First-principles data

## tungsten molybdenum nitride WMoN$_{2}$ (Pmm2, orthorhombic), neutral N-site vacancy (next to 4 Mo and 2 W), periodic cell with 32 atoms
DFT-r2SCAN results
density of states within about 0.4 eV of the Fermi energy: 0.454 states/eV per atom

## δ-tungsten carbide, O-on-C substitution, +0.5% (0001) epitaxial strain, dopant fraction 1/18
rev-vdW-DF2 results
density of states within about 0.4 eV of the Fermi energy: 0.113 states/eV per atom

## ZrWS$_{3}$Se (P3m1, trigonal)
DFT-r2SCAN results
density of states within about 0.4 eV of the Fermi energy: 0.198 states/eV per atom

## titanium molybdenum carbide TiMoC (P3m1, trigonal), N-on-C substitution, 1/9 substitution
DFT-PBE results
density of states within about 0.4 eV of the Fermi energy: 0.570 states/eV per atom

## TaWSe2Te2 (P-6m2)
rev-vdW-DF2 results
remark: doubtful
density of states within about 0.4 eV of the Fermi energy: 0.476 states/eV per atom

## L12 AgAu$_{3}$, neutral Au on the Ag site, periodic cell with 32 atoms
DFT-PBEsol results
density of states within about 0.4 eV of the Fermi energy: 0.291 states/eV per atom

## CaCuP (P63/mmc), Cd substituting for Cu, 25% Cd
WC results
density of states within about 0.4 eV of the Fermi energy: 0.254 states/eV per atom

## Nb6O3Si2C (C2)
DFT-r2SCAN results
density of states within about 0.4 eV of the Fermi energy: 0.416 states/eV per atom

## hafnium tantalum carbide HfTaC$_{2}$ (P4/mmm, tetragonal), N-on-C substitution (next to 2 Hf and 4 Ta), 6.25% N-doped
DFT-r2SCAN results
density of states within about 0.4 eV of the Fermi energy: 0.230 states/eV per atom

## NbWTe₄ (P-6m2, #187), Nb_Te⁰ center (next to 3 Nb), 24 atoms per supercell
DFT (LDA) results
density of states within about 0.4 eV of the Fermi energy: 0.326 states/eV per atom

## In$_{3}$PSb$_{2}$ (P3m1, trigonal)
DFT-PBE results
density of states within about 0.4 eV of the Fermi energy: 0.076 states/eV per atom

## lithium titanium oxide LiTi$_{2}$O$_{4}$ (I4$_{1}$/amd, tetragonal), Ag-on-Li substitution, 1/4 substitution
GFN1-xTB (tight binding) results
density of states within about 0.4 eV of the Fermi energy: 0.547 states/eV per atom

## Sc-Al compound Sc$_{2}$Al (P6$_{3}$/mmc, hexagonal), Ga-on-Al substitution, 1/12 substitution
DFT-r2SCAN results
density of states within about 0.4 eV of the Fermi energy: 1.026 states/eV per atom

## WVS₂Se₂ (P3m1, #156), v_W⁰ center, 24 atoms per supercell
vdW-DF-cx results
density of states within about 0.4 eV of the Fermi energy: 0.588 states/eV per atom
spin polarization around the Fermi energy: -6.39 %
net spin magnetization integrated over the cell: 2.659 μ_B
largest local spin magnetic moment μ$_{spin}$: 0.631 μ_B

## tantalum niobium nitride TaNb$_{4}$N$_{5}$ (Amm2, orthorhombic), Zr-on-Nb substitution (site 1 of 4), 25% Zr-doped
DFT-PBE results
density of states within about 0.4 eV of the Fermi energy: 0.289 states/eV per atom

## CoCuFe4O8 (F-43m)
PBE+U results
density of states within about 0.4 eV of the Fermi energy: 0.269 states/eV per atom
spin polarization around the Fermi energy: 99.22 %
largest local spin magnetic moment μ$_{spin}$: 4.150 μ_B